Task: estimate the rVV10 result for InSe (indium(II) selenide) (C2/m, no. 12) (+2% strain applied along the [100] axis) (remark: doubtful: it relaxed to a cell whose proportions differ from the given one's by over 8%).
Answer: energy relative to the unstrained cell 2.105 meV/atom and uniaxial stress, positive in tension 1.231 GPa

Task: estimate the DFT-HSE06 result for CuSiF6 (P-1) (on the lattice of CuGeF6).
Answer: net magnetic moment 0.12 μB per atom

Task: estimate the PBEsol+DMFT result for FeCo2B (Pnma, no. 62) (-1% (100) biaxial strain).
Answer: calculated band gap 0.00 eV

Task: estimate the PET-OMat-S (machine-learned potential) result for CuAl6Sb2 (P-62m, no. 189) (remark: without LO-TO splitting).
Answer: highest zone-center phonon frequency 284 cm⁻¹

Task: estimate the HSEsol result for As2S2Se (R-3m) (on the lattice of Sc2S2Se).
Answer: calculated band gap 0.92 eV
As measured, unstrained As2S2Se (amorphous) has an optical gap of 2.1 eV.

Q: What does DFT-PBEsol give for KHI2 (R-3m, no. 166)?
A: The lowest optical phonon at the zone centre (negative if imaginary) is 39.81 cm⁻¹, the mean electronic relative permittivity is 2.813, the long-wavelength refractive index (mean over directions) is 1.677 and the birefringence (extraordinary less ordinary index) is 0.398.

Task: estimate the PBEsol+DMFT result for β-cobalt metal.
Answer: largest lasting moment of a d shell in the paramagnet 0.623 μB, largest instantaneous moment of a d shell 1.581 μB and mass enhancement of the quasiparticles 2.000

Task: estimate the vdW-DF2 result for LaIrPdSb2 (P4/nmm, no. 129) (in the unit cell of LaCoPdSb2).
Answer: density of states within about 0.2 eV of the Fermi level 0.406 states/eV per atom

Q: What does DFT-r2SCAN give for TaPt2S4Te2 (C2/m, no. 12) (+3% (001) biaxial strain)?
A: The longest distance from S to its first shell of neighbours is 2.468 Å and the strain normal to the (001) plane is -2.893 %.

Task: estimate the PET-OMat-S (machine-learned potential) result for Hf4Pt4InGaSb2 (I-4).
Answer: elastic constant C44 68.64 GPa, Poisson's ratio (Hill average) 0.307, longitudinal speed of sound in a polycrystal 4.178 km/s, transverse speed of sound in a polycrystal 2.207 km/s and elastic Debye temperature 265.5 K

Q: What does MS2 give for AlB2-type TaB2 (P6/mmm) (+3% biaxial strain in the (10-10) plane)?
A: The density of states within about 0.2 eV of the Fermi level is 0.359 states/eV per atom, the mean Fermi velocity is 8.286 10⁵ m/s, the energy relative to the unstrained cell is 31.26 meV/atom and the mean in-plane stress, positive in tension is 17.49 GPa.

Task: estimate the MACE-MPA-0 (machine-learned potential) result for Au7Cu2 (C2/m, no. 12).
Answer: formation energy -0.01 eV per atom